PBEsol + Boltzmann transport with a constant relaxation time run on orthorhombic Ga8Cu3Lu3 (Immm), r2SCAN structure, axes a < b < c (remark: the same calculation in r2SCAN missed its lab check on Hall coefficients for a constant mean free path; the mean Hall coefficient's sign depends on the scattering that is assumed) finished: ordinary low-field Hall coefficient R_H for B ∥ a at 295 K (negative for electrons) = -0.664 ×10⁻¹⁰ m³/C, normal Hall coefficient at 295 K (low field along b, negative for n-type conduction) = -3.53 ×10⁻¹⁰ m³/C, 295 K low-field ordinary Hall coefficient (B along c, electrons negative, holes positive) = 7.76 ×10⁻¹⁰ m³/C, direction-averaged ordinary low-field Hall coefficient R_H at 295 K (negative for electrons) = 1.19 ×10⁻¹⁰ m³/C